Computed values

Crystal	Symmetry	Case	Method	Result
B2 PdCu	-	under biaxial strain of -1.5% in the (111) plane	MEAM (force field)	lowest zone-centre optic mode frequency (negative when imaginary) 164.5 cm⁻¹
Cd4HgTe5	R3m	-	PET-MAD-S 1.6+D3(BJ) (machine-learned potential)	lowest zone-centre optic mode frequency (negative when imaginary) 14.25 cm⁻¹; orientation-averaged phonon thermal conductivity at room temperature 1.804 W/m-K; in-plane (⊥ c) lattice thermal conductivity at room temperature 1.917 W/m-K; directionally averaged lattice thermal conductivity at room temperature without isotope scattering 1.819 W/m-K
TiPt₂In	P4/mmm, #123	-	SOGGA	lowest zone-centre optic mode frequency (negative when imaginary) 87.42 cm⁻¹
ZrHfNbN₃	P3m1, #156	under biaxial strain of -2.25% in the (0001) plane	hybrid DFT (HSE06)	lowest zone-centre optic mode frequency (negative when imaginary) 126.5 cm⁻¹
NbRu₃Si₄	R3, #146	-	hybrid DFT (HSE06)	lowest zone-centre optic mode frequency (negative when imaginary) 149.6 cm⁻¹
CuGaCl4	I-4	-	DFT-PBEsol	lowest zone-centre optic mode frequency (negative when imaginary) 53.11 cm⁻¹; average high-frequency dielectric constant 3.391; static refractive index n(0) averaged over directions 1.841; linear birefringence (e-ray index minus o-ray index) 0.082
Ti₃AuN	Pm3̄m, #221	-	DFT (LDA)	lowest zone-centre optic mode frequency (negative when imaginary) 137.4 cm⁻¹
PtPd2Au	P4/mmm	-	PET-MAD-S 1.6 (machine-learned potential)	lowest zone-centre optic mode frequency (negative when imaginary) 106.5 cm⁻¹
CoAgTe₄	P2/m, #10	at a pressure of 0.5 GPa	HISS	lowest zone-centre optic mode frequency (negative when imaginary) 63.99 cm⁻¹
Ag₄CaBi₂	R3̄m, #166	-	DFT (r2SCAN)	lowest zone-centre optic mode frequency (negative when imaginary) 35.56 cm⁻¹
Hg₂Cu₃S₃Te₂	R3m, #160	-	MACE-MPA-0 (machine-learned potential)	lowest zone-centre optic mode frequency (negative when imaginary) 18.88 cm⁻¹
Fe₂NiGa inverse Heusler alloy	-	-	PET-OMat-S (machine-learned potential)	lowest zone-centre optic mode frequency (negative when imaginary) 207.9 cm⁻¹